DFT results

## AlH(CH3)2F adsorbed on Al-terminated RuAl(100)
r2SCAN+rVV10//rev-vdW-DF2 results
remark: the same calculation in rev-vdW-DF2 missed its lab check
formation energy (against Al(s), CH4(g), HF(g) and H2(g)): -2.74 eV

## Sc(Me-amd)2 adsorbed on Al/Sc-terminated Al3Sc(111), Me-amd: N,N'-dimethylacetamidinate
optB88-vdW//rev-vdW-DF2 results
remark: the same calculation in rev-vdW-DF2 missed its lab check
formation energy (against Sc(s), CH4(g), NH3(g) and H2(g)): 3.89 eV

## Hf(HBr)(NH) adsorbed on Hf/N-terminated HfN(100)
optB88-vdW//rev-vdW-DF2 results
remark: the same calculation in rev-vdW-DF2 missed its lab check; the program warned about an electronic state; a pose with a barely broken bond is lower; some starts fell apart, so it may be short-lived
formation energy (against Hf(s), HBr(g), NH3(g) and H2(g)): -0.81 eV

## CH2CCH on Ru(10-11)
RPBE//rev-vdW-DF2 results
remark: the same calculation in rev-vdW-DF2 missed its lab check
formation energy (against CH4(g) and H2(g)): 3.21 eV

## a-In-Ga-Zn-O (In:Ga:Zn = 1:2:1) containing an F_i defect, at a site where it rests at charge -1 as a fluoride ion, with F bonded to Ga at 1.97 Å, Zn at 2.11 Å, In at 2.45 Å, Fermi level at the conduction band minimum, against ½F2
HISS results
remark: a learned potential made the glass; not checked against measurements; one site in one model
formation energy (charge -1): -3.56 eV

## H atom adsorbed on the Al/Ni-terminated (110) surface of NiAl
RPBE//rev-vdW-DF2 results
remark: the same calculation in rev-vdW-DF2 missed its lab check
formation energy (against H2(g)): -0.18 eV

## O interstitial in amorphous In-Ga-O (In:Ga = 3:1), site relaxing to a peroxide at q = 0, d(O–In) = 2.23, 2.24 Å on the first O and 2.07, 2.17 Å on the second, EF = E_CBM, μ_O = ½E(O2)
HSE06 results
remark: a learned potential made the glass; not checked against measurements, and a related check on crystals missed; a single hole may be bound too weakly; one site in one model
formation energy (charge -1): 0.77 eV

## Al(EtCp)(CH3) adsorbed on Al/Ir-terminated IrAl(110)
RPBE//rev-vdW-DF2 results
remark: the same calculation in rev-vdW-DF2 missed its lab check
formation energy (against Al(s), CH4(g) and H2(g)): 7.06 eV

## adsorbed Cu(C2H5) on Al-terminated θ-CuAl2(001)
r2SCAN+rVV10//rev-vdW-DF2 results
remark: the same calculation in rev-vdW-DF2 missed its lab check
formation energy (against Cu(s), CH4(g) and H2(g)): 1.63 eV

## interstitial O near the interface of amorphous HfO2 on amorphous In3GaZn2O8, 1.0 Å into the amorphous HfO2 from interface 1, bonded to 1 In + 2 O at charge +2, bonded to 1 Hf + 1 In + 1 Zn at charge -2, Fermi level at the VBM of amorphous In3GaZn2O8, against O2 molecules
HSE06 results
remark: one site in one model; not checked against measurements
formation energy (charge +2): 0.07 eV
formation energy (charge +1): -0.40 eV
formation energy (charge 0): 0.71 eV
formation energy (charge -1): 2.69 eV
formation energy (charge -2): 3.90 eV

## CF2C(O)O on Rh(211)
optB88-vdW//rev-vdW-DF2 results
remark: the same calculation in rev-vdW-DF2 missed its lab check
formation energy (against H2O(g), CH4(g), HF(g) and H2(g)): 3.25 eV

## molecule of O2 occupying an interstice of a low-density amorphous InGaZnO4 network (mass density 5.24 g/cm³), vs. gas-phase O2, Fermi level set to the CB edge, site by a void, relaxed structure for q = 0: triplet O2, zero metal coordination on each O
r²SCAN results
remark: a learned potential made the glass; not checked against measurements, and a related check on crystals missed; without dispersion; one site in one model; includes a lasting rearrangement of the glass
formation energy (charge -1): -0.48 eV
formation energy (charge -2): -1.22 eV

## CH3N(C)CH2CN(CH2)CH3 on Ni(111)
optB88-vdW//rev-vdW-DF2 results
remark: the same calculation in rev-vdW-DF2 missed its lab check
formation energy (against CH4(g), NH3(g) and H2(g)): 6.29 eV

## substitutional nitrogen impurity (N_O) in amorphous In-Ga-Zn-O of composition In:Ga:Zn = 2:2:1, O site, original bond lengths 1.91 Å (Zn) and 2.14, 2.18, 2.25 Å (In), Fermi energy at the CBM, relative to ½N2 and ½O2
HSE06 (relaxed in HSE06) results
remark: a learned potential made the glass; not checked against measurements, and a related check on crystals missed; one site in one model
formation energy (charge +1): 5.84 eV
formation energy (charge 0): 4.93 eV

## Mo((CH3)3CN)(NH) adsorbed on Mo/N-terminated β-Mo2N(001)
rev-vdW-DF2 results
remark: this method missed its lab check; the program warned about an electronic state
formation energy (against Mo(s), CH4(g), NH3(g) and H2(g)): 1.32 eV

## one extra H2O molecule (intact or dissociated into two OH groups) in amorphous In-Ga-Zn-O (In:Ga:Zn = 2:1:1), at a site beside a void where it rests at charge 0 as two hydroxyls, with O bonded to Ga at 1.86 Å, Zn at 1.95 Å, and O bonded to Ga at 2.03 Å, Zn at 2.05 Å, In at 2.21 Å, Fermi level at the conduction band minimum, against water vapour
HISS results
remark: a learned potential made the glass; not checked against measurements, and a related check on crystals missed; without dispersion; one site in one model
formation energy (charge 0): -0.65 eV

## SiHI2 adsorbed on Co/Si-terminated CoSi2(110)
rev-vdW-DF2 results
remark: this method missed its lab check; some starts fell apart, so it may be short-lived
formation energy (against HI(g), SiH4(g) and H2(g)): -2.96 eV

## Cl on O's site in amorphous In-Ga-Zn oxide (In:Ga:Zn = 1:3:2), at an O site originally bonded to Ga at 1.79 Å, Zn at 1.94 Å, Zn at 2.10 Å, In at 2.41 Å, Fermi level at the conduction band minimum, against ½Cl2 and ½O2
HSE06 results
remark: a learned potential made the glass; not checked against measurements; one site in one model
formation energy (charge +1): 2.56 eV

## V_O defect in the interface region of a-Al2O3 on a-SiO2, a-SiO2 side, 0.1 Å from interface 2, local coordination 1 Al + 1 Si, Fermi level at the valence band maximum of a-Al2O3, O2 molecule reference
HSE06 results
remark: one site in one model; includes a wider rearrangement of the stack; not checked against measurements
formation energy (charge +1): 3.85 eV

## substitutional fluorine impurity (F_O) in amorphous In-Ga-Zn-O of composition In:Ga:Zn = 4:1:1, O site, original bond lengths 2.02 Å (Zn) and 2.16, 2.16, 2.39 Å (In), Fermi energy at the CBM, relative to ½F2 and ½O2
HISS results
remark: a learned potential made the glass; not checked against measurements; one site in one model
formation energy (charge +1): -1.02 eV
formation energy (charge -1): -0.03 eV

## amorphous In2O3 with one O atom replaced by F, at an O site with original In–O bond lengths of 2.09, 2.14 and 2.17 Å, EF at the CBM, referenced to ½F2 and ½O2
DD-PBE0 results
remark: a learned potential made the glass; not checked against measurements; one site in one model
formation energy (charge +1): -1.67 eV

## SiH3SiH2SiH2 adsorbed on the O-precovered (12.1 nm⁻²), Si-terminated (112) surface of tetragonal MoSi2, surface cell area 1.24 nm²
optB88-vdW//rev-vdW-DF2 results
remark: the same calculation in rev-vdW-DF2 missed its lab check on clean surfaces; the surface itself rearranges; the layer has a lower arrangement that the search missed; may include a further rebuilding of the surface
formation energy (against SiH4(g) and H2(g)): -0.62 eV
change in adsorption energy from the clean surface (positive if weaker): 0.44 eV

## cyclo[CH(SiI2)CHCHCHCH] adsorbed on the Ni-terminated (100) surface of δ-Ni2Si (lattice axes b < a < c)
RPBE//rev-vdW-DF2 results
remark: the same calculation in rev-vdW-DF2 missed its lab check
formation energy (against HI(g), SiH4(g), CH4(g) and H2(g)): 3.63 eV

## cyclo[C(CH3)CH2CH2CHCH](ads) on Ir(111)
RPBE//rev-vdW-DF2 results
remark: the same calculation in rev-vdW-DF2 missed its lab check
formation energy (against CH4(g) and H2(g)): 6.33 eV

## a-In-Ga-Zn-O (In:Ga:Zn = 5:1:6) containing an O_i defect, at a site where it rests at charge 0 as a peroxide ion, with O bonded to In at 2.20 Å, In at 2.28 Å, In at 2.55 Å, and O bonded to In at 2.23 Å, In at 2.28 Å, Zn at 2.40 Å, Fermi level at the conduction band minimum, against ½O2
DD-PBE0 results
remark: a learned potential made the glass; not checked against measurements, and a related check on crystals missed; a single hole may be bound too weakly; one site in one model
formation energy (charge -1): 0.49 eV

## CH3CH2CHC(ads) on the mixed Ni–Si termination of NiSi(010) (unit cell edges b < a < c)
optB88-vdW//rev-vdW-DF2 results
remark: the same calculation in rev-vdW-DF2 missed its lab check
formation energy (against CH4(g) and H2(g)): 2.73 eV

## an interstitial O2 molecule in amorphous Ga-Zn oxide (Ga:Zn = 1:2), at a site beside a void where it rests at charge 0 as a triplet O2 molecule, with O bonded to no metal, and O bonded to no metal, Fermi level at the conduction band minimum, against O2 gas
DD-PBE0 results
remark: a learned potential made the glass; not checked against measurements, and a related check on crystals missed; without dispersion; one site in one model
formation energy (charge 0): 1.09 eV
formation energy (charge -2): -1.15 eV

## peroxy linkage formed by self-trapped holes (charge state +2) in an amorphous oxide of Ga and Zn in the atomic ratio 2:1, on atoms within a few Å of an O site at the VBM, initially bonded to Ga (1.82 Å), Zn (1.90 Å) and Zn (1.93 Å), EF at the CBM, relative to the pristine film
DD-PBE0 results
remark: a learned potential made the glass; not checked against measurements, and a related check on crystals missed; one site in one model
formation energy (charge +2): 6.25 eV

## interstitial O near the interfaces of the HfO2/SiO2 stack on Si(001), 1.1 Å into the amorphous SiO2 from interface 1, the upper (001) face of Si against SiO2, bonded to 2 Si at charge 0, bonded to 2 Si at charge -2, Fermi level at the VBM of Si, against O2 molecules
r²SCAN results
remark: one site in one model; not converged with the cell's size; its depth differs with its charge; not checked against measurements
formation energy (charge -1): 1.11 eV

## CH3CHCHC adsorbed on Si-terminated C49-TiSi2(021) (axes a < c < b)
optB88-vdW//rev-vdW-DF2 results
remark: the same calculation in rev-vdW-DF2 missed its lab check
formation energy (against CH4(g) and H2(g)): 3.37 eV

## molecular N2 interstitial defect in amorphous InZnO (In/Zn = 1/5), averaged over sites bordering voids, Fermi level at the bottom of the conduction band, N2 gas as reference
HSE06 (relaxed in HSE06) results
remark: a learned potential made the glass; not checked against measurements; without dispersion
formation energy (charge 0): 1.92 eV

## substitutional nitrogen impurity (N_O) in amorphous In-Ga-Zn-O of composition In:Ga:Zn = 10:1:1, at an O site with original In–O bond lengths of 2.07, 2.10 and 2.16 Å, EF at the CBM, referenced to ½N2 and ½O2
DD-PBE0 results
remark: a learned potential made the glass; not checked against measurements, and a related check on crystals missed; one site in one model
formation energy (charge +1): 5.54 eV
formation energy (charge -1): 4.60 eV